{"formula": "RhP₃", "sg": "#204", "xc": "DFT-r2SCAN", "dω/dP of the highest-frequency phonon [cm-1/GPa]": 3.6, "−d ln ω_max/d ln V": 1.23, "minimum phonon Gruneisen parameter with a low-frequency cutoff of 50 cm-1": -0.06, "B [GPa]": 162}
{"formula": "InSnF3", "sg": "Cm", "xc": "r2SCAN+rVV10 and r2SCAN", "second-order elastic constant C11 [GPa]": 21.1, "second-order elastic constant C12 [GPa]": -8.4, "second-order elastic constant C13 [GPa]": 8.2, "second-order elastic constant C22 [GPa]": 57.6, "second-order elastic constant C23 [GPa]": 7.7, "second-order elastic constant C33 [GPa]": 14.5}
{"formula": "Si₂BP", "sg": "#122", "xc": "DFT-r2SCAN", "highest polar LO phonon frequency [cm^-1]": 795}
{"formula": "CaAgMgF₆", "sg": "#102", "xc": "DFT-r2SCAN", "remark": "has imaginary modes; without LO-TO splitting", "highest Γ-point phonon frequency [cm^-1]": 517}